InAl2GaO6 in R3 was studied in DFT-PBE, where its a equals 5.066 Å and its length of lattice vector c equals 13.49 Å.
Au3Fe3Ni2 in P2/m, No. 10 was studied in LDA (VWN) (remark: doubtful: it includes the strain energy of another functional's geometry), where its Fe3Ni5–Fe3Au5 mixing energy (P2/m endmembers as reference) equals 15.32 meV atom⁻¹.
Within DFT-PBE, As4FeLi4Mn3O16 in Pm, No. 6 (remark: not the ground state; doubtful: the gap is so narrow that the bands may be inverted) is found to have an electron effective mass of 0.43 m_0.
Within DFT-r2SCAN, Zr substituting for Ti in TiNbCN in R3m (1 in 7) (remark: doubtful: it includes the strain energy of another functional's geometry) is found to have an energy of substitution of 0.2 eV.
A 2D form of PtS4Sn in C2/m, No. 12 (1 layer) was studied in PBE+D3(BJ), where its cleaving energy equals 0.4 J/m².
A Ga atom occupying a Si lattice site (site 4 of 5) in Ge6Si5Sn in Pm, No. 6 (1 in 10) was studied in DFT-PBEsol, where its calculated energy separation between the highest filled and lowest empty states equals 0.000 eV.
Within DFT-r2SCAN, the (100) facet of O'3-sodium nickel oxide (5.0 Å film) is found to have an electron affinity of 6.1 eV.
As3Be2PPb2 in R3m, No. 160 was studied in DFT-r2SCAN, where its formation energy equals 0.0 eV per atom.